* HfMo₂Si₂C₅ (space group P3m1): LDA DOS within ~0.2 eV of EF 0.360 states/eV per atom
* SrAgZn (space group P4/nmm), at the lattice parameters of SrPtZn: r2SCAN+rVV10 DOS within ~0.2 eV of EF 0.564 states/eV per atom
* 1T-TaSe₂, +1.6% strain along [112̄0], no Poisson relaxation: BEEF-vdW DOS within ~0.2 eV of EF 0.585 states/eV per atom, mean Fermi speed 4.600 10⁵ m/s, E(ε) − E(0) 2.206 meV atom⁻¹, stress along the uniaxial loading direction (positive for tension) 1.778 GPa
* Mg₃Ti₃In₂ (space group Amm2): r2SCAN DOS within ~0.2 eV of EF 0.681 states/eV per atom
* B1 CdO, +1.2% (001) biaxial strain: MS-B86bl DOS within ~0.2 eV of EF 0.200 states/eV per atom, mean Fermi speed 2.138 10⁵ m/s, E(ε) − E(0) 1.922 meV atom⁻¹, direction-averaged in-plane stress σip (positive for tension) 2.018 GPa
* Nb5Pd (space group Cmmm), -1% biaxial strain in the (010) plane: PBEsol DOS within ~0.2 eV of EF 0.858 states/eV per atom, E(ε) − E(0) 3.033 meV atom⁻¹, direction-averaged in-plane stress σip (positive for tension) -2.756 GPa
* Mo₂Co₃Ni (space group P6̄m2): r2SCAN-L DOS within ~0.2 eV of EF 1.028 states/eV per atom, spin polarisation near the Fermi level -22.72 %, max. atomic spin moment ms 1.409 μB
* SrAuZn₂Ge (space group I4mm): r2SCAN DOS within ~0.2 eV of EF 0.290 states/eV per atom, unscreened plasma energy averaged over polarisation directions 5.425 eV, ωp (basal plane) 4.883 eV, Drude plasma frequency for light polarized along c 6.372 eV, ⟨ρλ⟩ (orientational average) 15.45 10⁻¹⁶ Ω m², ρ0λ within the basal plane 17.06 10⁻¹⁶ Ω m²